RPBE on rescaled r2SCAN geometries run on TaB2 [P6/mmm], Cl trapped at a vacancy of Ta, Cl next to 10 B and 2 Ta (remark: not checked against measurements; the real crystal is probably full of vacancies, unlike this ideal one; the small cell strains the interstitial, raising its energy) finished: interstitial Cl–vacancy binding energy without zero-point correction (positive = attractive) = 4.33 eV, zero-point-corrected vacancy binding energy E_bind of interstitial Cl (ZPE from r2SCAN, positive when binding is favorable) = 4.36 eV
RPBE on rescaled r2SCAN geometries run on titanium(IV) carbide [Fm3̄m], bound Cl–vacancy pair, with the vacancy on the Ti site,, Cl adjacent to 5 Ti and 6 C, with off-site displacement of host C (remark: not checked against measurements; the lowest interstitial has a host atom off its site, which may take a high barrier to reach; the lone vacancy reconstructs, with host C displaced off the lattice sites) finished: interstitial Cl–vacancy binding energy without zero-point correction (positive = attractive) = 3.63 eV, zero-point-corrected vacancy binding energy E_bind of interstitial Cl (ZPE from r2SCAN, positive when binding is favorable) = 3.63 eV
r2SCAN+rVV10 on rescaled r2SCAN geometries run on titanium monoaluminide [P4/mmm], bound Cl–vacancy pair, with the vacancy on the Ti site,, Cl with 4 Ti and 4 Al neighbors, one Al leaving its site to form the antisite Al_Ti (remark: not checked against measurements; run without spin, though r2SCAN would give the crystal moments) finished: interstitial Cl–vacancy binding energy without zero-point correction (positive = attractive) = 2.64 eV, zero-point-corrected vacancy binding energy E_bind of interstitial Cl (ZPE from r2SCAN, positive when binding is favorable) = 2.66 eV
RPBE on rescaled r2SCAN geometries run on molybdenum hemicarbide [Pbcn], bound Cl–vacancy pair, with the vacancy on the Mo site,, Cl adjacent to 3 Mo and 4 C, with off-site displacement of host C (remark: not checked against measurements; the lowest interstitial has a host atom off its site, which may take a high barrier to reach; in the undisturbed crystal it would dissolve less, bind to vacancies more strongly and perhaps move faster) finished: interstitial Cl–vacancy binding energy without zero-point correction (positive = attractive) = 3.91 eV, zero-point-corrected vacancy binding energy E_bind of interstitial Cl (ZPE from r2SCAN, positive when binding is favorable) = 3.91 eV
PBEsol on rescaled r2SCAN geometries run on vanadium(III) nitride [P6̄m2], bound Cl–vacancy pair, with the vacancy on the N site,, Cl coordination: 6 V + 8 N (remark: not checked against measurements; the lowest interstitial has a host atom off its site, which may take a high barrier to reach; in the undisturbed crystal it would dissolve less, bind to vacancies much more strongly and perhaps move faster; the small cell strains the interstitial, raising its energy) finished: interstitial Cl–vacancy binding energy without zero-point correction (positive = attractive) = 8.13 eV, zero-point-corrected vacancy binding energy E_bind of interstitial Cl (ZPE from r2SCAN, positive when binding is favorable) = 8.13 eV
r²SCAN run on ruthenia [P4₂/mnm], bound Cl–vacancy pair, with the vacancy on the O site,, Cl coordination: 3 Ru + 5 O (remark: not checked against measurements; run without spin, though r2SCAN would give the crystal moments) finished: interstitial Cl–vacancy binding energy without zero-point correction (positive = attractive) = 6.41 eV, E_bind(Cl_i–vacancy) incl. ZPE (attraction positive) = 6.40 eV
r2SCAN+rVV10 on rescaled r2SCAN geometries run on Ta2C [P-3m1], Cl trapped at a vacancy of C, Cl next to 6 Ta (remark: not checked against measurements; the lowest interstitial has a host atom off its site, which may take a high barrier to reach; in the undisturbed crystal it would dissolve less, bind to vacancies more strongly and perhaps move faster) finished: interstitial Cl–vacancy binding energy without zero-point correction (positive = attractive) = 3.65 eV, zero-point-corrected vacancy binding energy E_bind of interstitial Cl (ZPE from r2SCAN, positive when binding is favorable) = 3.65 eV
r²SCAN run on tantalum(III) nitride [P6̄m2], bound Cl–vacancy pair, with the vacancy on the Ta site,, Cl coordination: 6 N + 7 Ta (remark: not checked against measurements; the small cell strains the interstitial, raising its energy) finished: interstitial Cl–vacancy binding energy without zero-point correction (positive = attractive) = 5.71 eV, E_bind(Cl_i–vacancy) incl. ZPE (attraction positive) = 5.74 eV